Simulation summary

crystal & symmetry & observed & method & result \\
\hline
YNi3Si3 & I4/mmm & - & DFT-r2SCAN & C11 282 GPa; C12 79.8 GPa; C13 125 GPa; C33 245 GPa; C44 102 GPa; C66 53.5 GPa \\
C4H16In2N2Sb2Se7 & C2/c & - & DFT-HSE06 & computed minimum direct band gap 3.07 eV; computed SOC-corrected band gap 2.95 eV; computed min. direct gap (incl. SOC) 3.03 eV \\
NiPd4Zn3 & P4/mmm & - & DFT-r2SCAN & volume per atom 14 Å^3/atom \\
Y5GeP4 & I4/m & - & DFT-r2SCAN & occupied P 3p band centre relative to E_F -2.05 eV \\
Ba2Ag12Sb7 & P-3 & - & DFT-r2SCAN & principal component of the electric field gradient at the barium site -2.71 ×10²¹ V/m²; Ba quadrupolar asymmetry parameter η_Q 0.00; Ba NQCC (absolute value) 15.5 MHz; highest-frequency Ba NQR line 7.74 MHz \\
RbFeCl3·2H2O & Pcca & RbFeCl3(H2O)2 (phase not stated): ordered moment 3.9 μB (for Fe, neutron diffraction) & DFT-HSE06 & largest sphere-integrated Fe moment magnitude 3.48 Bohr magnetons \\
Ca2NpS4 & Pbam & - & r2SCAN shifted to the HSE06 gap & index of refraction along a at a wavelength of 589 nm 2.34; index of refraction for b-polarized light (589 nm) 2.41; real part of the refractive index for E ∥ c at 589 nm 2.45 \\
PrFeSi & P4/nmm & - & DFT-r2SCAN & absorption cross section per particle volume (C_abs/V) for a small sphere immersed in water, 400 to 700 nm 18 μm²/μm³; absorption cross section per particle volume (C_abs/V) for a small sphere immersed in water, 700 to 1350 nm 7.0 μm²/μm³ \\